* rhombohedral Ga₂O₅Zn₂ [R3m]: DFT (r2SCAN) (remark: signs depend on the cell's orientation) piezoelectric constant e15 -0.03 C m⁻², piezoelectric constant e22 0.18 C m⁻², piezoelectric constant e31 -0.03 C m⁻², piezoelectric constant e33 0.03 C m⁻²
* orthorhombic AgCoO₄Pd [Imma]: r²SCAN+U constant-volume specific heat capacity at 298 K 0.381 J/(g K)
* rhombohedral O₃SnZn [R-3c], negative charge carriers (e⁻): HSE06+SOC S (600 K, doping 1e+18 cm⁻³) -395 μV/K, S (600 K, doping 1e+19 cm⁻³) -205 μV/K, S (600 K, doping 1e+20 cm⁻³) -66 μV/K
* triclinic As₂Li₄O₇ [P-1]: DFT (r2SCAN) average second-order on-site IFC of Li atoms 78 N/m, average second-order on-site IFC of As atoms 810 N/m, average second-order on-site IFC of O atoms 276 N/m
* orthorhombic BeHgTe₂ [Pna2₁]: r²SCAN and r²SCAN+rVV10 max. polar LO freq. 465 cm⁻¹
* layered perovskite Ag₂La₂O₁₀Ti₃, negative charge carriers (e⁻): r²SCAN+SOC S (300 K, doping 1e+18 cm⁻³) -470 μV/K, S (300 K, doping 1e+19 cm⁻³) -272 μV/K, S (300 K, doping 1e+20 cm⁻³) -84 μV/K, S (300 K, doping 1e+21 cm⁻³) -41 μV/K
* MgGa2SiAs4 [I-42m], at 600 K: DFT (r2SCAN) cubic anharmonic force as a percentage of the harmonic force at classical thermal displacements 24, four-phonon percentage of the total scattering rate of heat-carrying phonons 16, percentage of κ_lat carried by phonon coherences 1
* rhombohedral Al₃B₄NdO₁₂ [R32]: DFT (r2SCAN) vibrational frequency with the highest IR intensity 1230 cm⁻¹, intensity of the strongest IR band 4055 km/mol, total IR intensity 18122 km/mol, max. polar LO freq. 1472 cm⁻¹
* monoclinic Co₂O₅P [C2/c]: hybrid DFT (HSE06) ion-clamped dielectric constant 4.63, refractive index 2.15, refractive index anisotropy (Δn) 0.412, normal-incidence reflectance below the band gap 0.133, electronic dipole polarizability 11.3 Å³ per formula unit
* tetragonal BeMgS₂ [I-42d]: DFT (r2SCAN) ion-clamped dielectric constant 4.36, ionic dielectric constant ε_ion 2.83, refractive index 2.09, refractive index anisotropy (Δn) 0.002, normal-incidence reflectance below the band gap 0.124, electronic dipole polarizability 9.16 Å³ per formula unit
* LuNbO4 [C2/m], electrons: r²SCAN+SOC highest power factor normalised by the relaxation time at 300 K 5.7 ×10¹⁰ W/(m K² s), highest power factor normalised by the relaxation time at 600 K 14 ×10¹⁰ W/(m K² s), highest power factor normalised by the relaxation time at 900 K 19 ×10¹⁰ W/(m K² s)
* tetragonal BaMnNd₂S₅ [I4/mcm]: DFT (r2SCAN) formation energy per atom -2.13 eV per atom